First-principles data

formula & space group & system & method & remark & result \\
\hline
Au2 Se4 Si1 Zn1 & Pmn2$_1$, no. 31 & -2% strain applied along the [001] axis & MACE-MPA-0+D3(BJ) (machine-learned potential) & - & E$_{strain}$ 1.530 meV per atom; uniaxial stress (tension positive) -1.077 GPa \\
Fe1 Ga5 Ta1 & P4/mmm, no. 123 & (001) plane strained biaxially by -1.5% & LDA & - & E$_{strain}$ 3.917 meV per atom; average in-plane stress (tensile positive) -3.153 GPa \\
Ba1 Cr2 O5 & Pmmn, no. 59 & ε = +4.5% along [001], all other strain components zero & HSE06 & doubtful: two programs disagree under PBEsol & E$_{strain}$ 6.347 meV per atom \\
KAuCdS2 & P2/c & -0.5% uniaxial strain along [100] & PET-OMat-S+D3(BJ) (machine-learned potential) & - & E$_{strain}$ 0.045 meV per atom; uniaxial stress (tension positive) -0.115 GPa \\
Al5 As6 In2 Sb1 & R3m, no. 160 & -0.75% strain applied along the [1-100] axis & r2SCAN & - & E$_{strain}$ 0.449 meV per atom; uniaxial stress (tension positive) -0.746 GPa \\
In2 Pt3 & P6$_3$/mmc, no. 194 & -1% strain applied along the [1-100] axis & PET-OMat-S (machine-learned potential) & - & E$_{strain}$ 1.077 meV per atom; uniaxial stress (tension positive) -1.779 GPa \\
Ge3 V5 & P6$_3$/mcm, no. 193 & +3% biaxial strain parallel to (0001), zero out-of-plane strain & CHGNet 0.3.0 (machine-learned potential) & - & E$_{strain}$ 20.44 meV per atom; average in-plane stress (tensile positive) 7.740 GPa \\
Ge7 Pb1 Se1 Te7 & Cm, no. 8 & -3% strain applied along the [100] axis & SevenNet-0 (machine-learned potential) & - & E$_{strain}$ 0.585 meV per atom; uniaxial stress (tension positive) 0.234 GPa \\
Al2 As3 In1 & Cmc2$_1$, no. 36 & -1.5% strain applied along the [001] axis & MACE-MPA-0 (machine-learned potential) & - & E$_{strain}$ 2.050 meV per atom; uniaxial stress (tension positive) -1.723 GPa \\
MgLaNi4 & F-43m & +3% biaxial strain in the (001) plane, other dimensions held & PET-OMAD-S (machine-learned potential) & - & E$_{strain}$ 18.90 meV per atom; average in-plane stress (tensile positive) 6.511 GPa \\
LiMgFeO3 & Imm2 & +0.75% uniaxial strain along [001] & PET-OMat-S (machine-learned potential) & - & E$_{strain}$ 0.367 meV per atom; uniaxial stress (tension positive) 1.664 GPa \\
HfNi2Al5 & I4/mmm & -4.5% biaxial strain in the (001) plane, other dimensions held & CHGNet 0.3.0 (machine-learned potential) & - & E$_{strain}$ 54.56 meV per atom; average in-plane stress (tensile positive) -15.17 GPa \\